First-principles data

At the r2SCAN+rVV10 level, the reaction AlI3* → Al vacancy + AlI3(g) at a top Al atom (originally bonded to 4 F and 2 O) on amorphous AlOF (in a rebuilt form of the surface, 1.39 nm² cell) (remark: not checked against measurements; a state may be metastable; one site of one small amorphous model) shows an energy required for desorption of the etch product of 3.78 eV. At the r2SCAN with HSE06 band edges level, an interstitial phosphorus atom in c-BAs (chemical potentials referenced to the elemental phases) (remark: a lower state may be missing; not converged with the cell's size; not checked against measurements) shows a defect formation enthalpy with the Fermi energy at midgap of 6.94 eV and an energetically most favorable charge state, Fermi level halfway between VBM and CBM of -1 e. At the transition-state theory on HSE06-D3(BJ)//r2SCAN+rVV10 level, the reaction [C2H3O2]* + Mo(NMe2)4 → NMe2* + [C2H3O2]Mo(NMe2)3 (Mo(NMe2)4 = tetrakis(dimethylamido)molybdenum) at a full inhibitor layer of acetic acid (bound by AcOH + OH* → C2H3O2* + H2O; 3.4 per nm²), less one molecule per cell, on amorphous SiO2 film surface with an areal OH density of 4.1/nm² (lateral cell area 1.45 nm², under 10 Pa of gas) (remark: not checked against measurements; from a constrained structure, not a true saddle; one patch of a glass that a learned potential made; the slab has a lower form; with estimated vibrations) shows a log10 of the surface reaction rate constant relative to the adsorbed state, k in s⁻¹, T = 250 °C of 6.4. At the HSE06 ΔSCF on r2SCAN geometries level, rhodium on a lattice site in Si (charge -1, atom: Si with 3 Si at 2.29 to 2.36 Å and 1 Rh at 2.31 Å, 2.3 Å from the defect) (remark: such values missed their lab check; one k-point can split like atoms by about 0.3 eV; the frozen core may make Si's shifts 10 to 20% too large) shows a Si 2p core-level shift (CLS) referenced to the ideal bulk crystal of -1.04 eV. At the PBEsol level, wz-AlN:Zn,Zr with 12.5% Zn and 12.5% Zr as percentages of all cation sites (zero stress, single Al36Zn6Zr6N48 SQS, homogeneous polarization switching via the nonpolar h-BN-like phase) (remark: the same calculation in r2SCAN+rVV10 missed its lab check; real films switch at far lower fields) shows an E_c (intrinsic, max. path slope, forward) of 18.2 MV/cm and an intrinsic coercive field for backward switching, from the steepest slope of the energy path of 18.5 MV/cm. At the optB88-vdW//r2SCAN+rVV10 level, the reaction MoCl5 → MoCl4* + Cl* at a full inhibitor layer of HCOOH (bound by HCOOH → CHO2* + ½ H2; 7.2 per nm²), less one molecule per cell, on Mo (110), bare (simulation cell cross-section 1.54 nm²) (remark: not checked against measurements; a product has no bond to the surface, and might desorb; the inhibitors move aside, over an unknown barrier) shows a reaction energy from the separated reactants to the adsorbed products of -1.71 eV. At the LAK level, Li2PtSb (F-43m, cubic) (structure optimized with r2SCAN) shows a specific Sharvin conductance, (001) plane of 0.630 ×10¹⁵ S/m², a specific Sharvin conductance, (110) plane of 0.637 ×10¹⁵ S/m² and a specific Sharvin conductance, (111) plane of 0.662 ×10¹⁵ S/m². According to r2SCAN + Landauer transport, the asymmetric 46.4° grain boundary (12 -11 5)/(16 -3 -5) (Σ29) in fcc Al (remark: this method missed its lab check; a lower structure may exist) has an AR of 0.317 fΩ m², a ⟨R⟩ for electrons impinging from the (12 -11 5) grain of 29.6 %, a ⟨R⟩ for electrons impinging from the (16 -3 -5) grain of 32.4 % and a ballistic Landauer conductance per unit area of 0.9783 ×10¹⁵ S/m².